Crystal	Case	Functional	Remark	Result
Si(001)-(2×1):H with one P atom immediately below the reaction site, which is itself not part of the H coverage	reaction SiHCl3(g) → SiHCl2* + Cl* (dissociative adsorption) at the two atoms of one dimer (bare Si and bare Si), surface cell area 2.36 nm²	HSE06-D3(BJ)//r2SCAN+rVV10	r2SCAN+rVV10 missed its lab check on barriers; its electronic state is in doubt	backward reaction barrier 1.43 eV
Re(0001) with 1.0 F per nm² on its terrace	etch step *ReO3 + *F → ReO3F(g) (the Re is an adatom, and takes F from the terrace), 1.05 nm² cell	RPBE//r2SCAN+rVV10	not checked against measurements; the product is barely a minimum	reverse activation energy from the adsorbed products 0.03 eV
(10-10)-oriented GaN with one Ga–OH bond per surface Ga and one N–H bond per surface N	etch step *Ga + *NH2 + HF(g) → *Ga-F + NH3(g) (HF turning NH2 into NH3; once the site has reacted with 1 HF), 0.99 nm² supercell	RPBE//r2SCAN+rVV10	not checked against measurements; a higher saddle may lie on the way; the saddle covers only a later part of the step; the saddle covers only part of the step	reverse activation energy relative to the adsorbed products 0.74 eV
an O vacancy near the interface of amorphous SiO2 on amorphous InGaZnO4 (model 2)	2.1 Å into the amorphous InGaZnO4 from interface 2, total charge 0, reaction: the O vacancy + H2 → 2 H on its cations	HISS	one path at one site in one model; the H2 is bound to the site; not checked against measurements	activation energy for the reverse reaction, E_a,r 1.59 eV